Calculated properties

| Crystal | Space group | Theory | Result | experiment |
|---|---|---|---|---|
| Ca3O6Si | C2/c | r²SCAN+rVV10 | cell volume per atom 13 Å^3/atom | - |
| Ir2Sb4SnTe | Pnnm | DFT (r2SCAN) | G-modulus 65 GPa; tensile modulus 162 GPa | - |
| (20-21) Ga3Lu surface | P63/mmc | DFT (r2SCAN) | specific surface energy 1.0 J/m² | - |
| K2AlF5 | P4/mmm | DFT (r2SCAN) | high-frequency dielectric constant ε∞ (r2SCAN) 1.81 | - |
| Ag2MgSiSe4 | I-4 | r²SCAN+rVV10 | mass density 4.90 g/cc; energy relative to competing phases 33 meV/atom; cohesive energy (E_coh) 3.57 eV/atom | - |
| MoSeTe | P321 | rev-vdW-DF2 | formation energy -0.4 eV/atom | - |
| Ca4MgNi | F-43m | DFT (r2SCAN) | cell volume per atom 31 Å^3/atom | - |
| quartz-type boron arsenate | P3121 | DFT (r2SCAN) | mass density 4.00 g/cc; energy relative to competing phases 30 meV/atom; cohesive energy (E_coh) 5.20 eV/atom | density = 4.004 g/cm³ (high-pressure trigonal, quartz type, calculated from X-ray cell) |